1. freestanding (111)-oriented ZrO<sub>2</sub> thin film 8 cation layers thick, cut from the ferroelectric orthorhombic Pca2_1 phase, polarization along c, 1 OH⁻ adsorbed on the positive surface and 1 H⁺ on the negative surface per 46 Å² cell: one-shot HSE06 on r2SCAN+rVV10 orbitals and geometries (remark: this method missed its lab check; sensitive to the arrangement of H; the k-mesh can miss a band edge) ionisation potential from the bulk valence band maximum at the positively polarised face 7.67 eV, ionization energy from the bulk VBM at the negative polar surface 7.13 eV
2. slab model of the antipolar orthorhombic Pbca Hf<sub>0.5</sub>Zr<sub>0.5</sub>O<sub>2</sub> (001) surface (free-standing, 6 cation layers), Miller indices referred to a 10.0 × 5.2 × 5.1 Å cell, alternating Hf and Zr planes, under -1.5% biaxial strain, clean surfaces: r2SCAN+rVV10 (remark: not checked against measurements; the k-mesh can miss a band edge) mean ionization potential (IP) of the top and bottom surfaces 7.04 eV, electron affinity averaged over both surfaces 3.13 eV, calculated band gap (counting any surface states) 3.92 eV
3. free-standing fluorite-type CeO<sub>2</sub> (Fm-3m) nanosheet with (111) faces and 5 cation layers, surface loading of 3 H<sub>2</sub>O for every 51 Å² of each face: one-shot HSE06 on r2SCAN+rVV10 orbitals and geometries (remark: not checked against measurements; sensitive to the arrangement of H; the k-mesh can miss a band edge) higher of the two faces' vacuum levels minus the valence band edge energy 7.09 eV, surface ionization potential on the side where the vacuum level lies lower 6.67 eV
4. unsupported 8-cation-layer HfO<sub>2</sub> (001) slab cleaved from the monoclinic P21/c phase, lateral cell dimensions optimized, as-cut areas used, no adsorbates: one-shot HSE06 on r2SCAN+rVV10 orbitals and geometries (remark: this method missed its lab check; the k-mesh can miss a band edge) ionisation energy I from bulk E<sub>v</sub> (mean of top and bottom faces) 8.67 eV